Simulation summary

film of Al2O3 (01-12) (R-3c) on SrCN2 (11-20) (R-3m), lattice match 2 | r2SCAN+rVV10 with HSE06 band edges | valence band discontinuity ΔEv (positive if higher in Al2O3) -1.31 eV | conduction band discontinuity ΔEc (positive if higher in Al2O3) 2.48 eV
film of BaTiO3 (100) (P4mm) on CaS (100) (Fm-3m) | r2SCAN+rVV10 with HSE06 band edges | valence band discontinuity ΔEv (positive if higher in BaTiO3) -1.70 eV | conduction band discontinuity ΔEc (positive if higher in BaTiO3) -1.82 eV
film of NaBr (100) (Fm-3m) on MgO (100) (Fm-3m), lattice match 2 | r2SCAN+rVV10 with HSE06 band edges | valence band discontinuity ΔEv (positive if higher in NaBr) -0.555 eV | conduction band discontinuity ΔEc (positive if higher in NaBr) -1.91 eV
film of KI (100) (Fm-3m) on ZnO (10-10) (P63mc) | r2SCAN+rVV10 with HSE06 band edges | valence band discontinuity ΔEv (positive if higher in KI) -0.245 eV | conduction band discontinuity ΔEc (positive if higher in KI) 1.94 eV
film of ZrS3 (001) (P21/m) on AlInP2 (100) (P-4m2) [zincblende (110)] | r2SCAN+rVV10 with HSE06 band edges | valence band discontinuity ΔEv (positive if higher in ZrS3) -0.513 eV | conduction band discontinuity ΔEc (positive if higher in ZrS3) -0.734 eV
P-3m1 MgO2H2(0001) on P-3m1 SrMg2Sb2(0001), fit 2 | r2SCAN+rVV10 with HSE06 band edges | valence band discontinuity ΔEv (positive if higher in MgO2H2) -4.56 eV | conduction band discontinuity ΔEc (positive if higher in MgO2H2) 0.689 eV
film of MgF2 (100) (P42/mnm) on SiO2 (01-11) (P3221) | r2SCAN+rVV10 with HSE06 band edges | valence band discontinuity ΔEv (positive if higher in MgF2) -1.93 eV | conduction band discontinuity ΔEc (positive if higher in MgF2) -0.163 eV
Pca21 HfO2(110) on R-3m CdCN2(01-12) | r2SCAN+rVV10 with HSE06 band edges | valence band discontinuity ΔEv (positive if higher in HfO2) -1.39 eV | conduction band discontinuity ΔEc (positive if higher in HfO2) 1.05 eV
film of MgTa2O6 (100) (P42/mnm) on SnO2 (100) (P42/mnm) | r2SCAN+rVV10 with HSE06 band edges | valence band discontinuity ΔEv (positive if higher in MgTa2O6) 0.0347 eV | conduction band discontinuity ΔEc (positive if higher in MgTa2O6) 1.63 eV
film of GaF3 (11-20) (R-3c) on MgF2 (101) (P42/mnm) | r2SCAN+rVV10 with HSE06 band edges | valence band discontinuity ΔEv (positive if higher in GaF3) -0.884 eV | conduction band discontinuity ΔEc (positive if higher in GaF3) -2.75 eV
P42/mnm SnO2(101) on P41212 SiO2(101), fit 3 | r2SCAN+rVV10 with HSE06 band edges | valence band discontinuity ΔEv (positive if higher in SnO2) 0.396 eV | conduction band discontinuity ΔEc (positive if higher in SnO2) -4.31 eV
film of Ca2Ta2O7 (110) (Fd-3m) on CuAlS2 (110) (I-42d) | r2SCAN+rVV10 with HSE06 band edges | valence band discontinuity ΔEv (positive if higher in Ca2Ta2O7) -1.66 eV | conduction band discontinuity ΔEc (positive if higher in Ca2Ta2O7) -1.08 eV